Calculated properties

AuAgSr2O4 (space group C2/m, No. 12) by DFT (PBEsol) → static dielectric constant κ 15